Calculated properties

A complex of boron-site carbon and boron-site magnesium in c-boron nitride (charge -2, C1 symmetry) was studied in HSE06 at r2SCAN's lattice, where its average C–N bond length over 2 bonds to the defect C equals 1.427 angstrom.